Calculated properties

Compound & System & Method & Remark & Result \\
\hline
amorphous In-Ga-Zn-O (In:Ga:Zn = 1:3:6) & metal with a share of the trapped electrons at interstitial H (charge -1; with two electrons trapped on metals) & HSE06 ΔSCF on r2SCAN geometries & not checked against measurements; a learned potential made the glass; some sites may ionize in a larger cell; most sites include a lasting rearrangement of the glass; most sites are probably less stable than at charge +1 & scatter (1σ) of the core-level In 3d binding-energy shift (over 17 sites where that is In) 0.32 eV; scatter (1σ) of the core-level Zn 2p binding-energy shift (over 29 sites where that is Zn) 0.36 eV \\
a-InGaZnO$_{4}$ (cooling rate 3 K/ps) & metal with a share of the trapped electrons at interstitial H (charge -1; with two electrons trapped on metals) & r2SCAN ΔSCF & not checked against measurements; a learned potential made the glass; most sites may ionize in a larger cell; some sites aren't minima in HSE06; most sites include a lasting rearrangement of the glass; most sites are probably less stable than at charge +1 & scatter (1σ) of the core-level In 3d binding-energy shift (over 33 sites where that is In) 0.31 eV \\
amorphous In-Zn oxide (In:Zn = 5:1) & nearest metal to an H on metal at an O vacancy holding two H (charge +2) & r2SCAN ΔSCF & not checked against measurements; a learned potential made the glass; some sites include a lasting rearrangement of the glass & scatter (1σ) of the core-level In 3d binding-energy shift (over 4 sites where that is In) 0.21 eV \\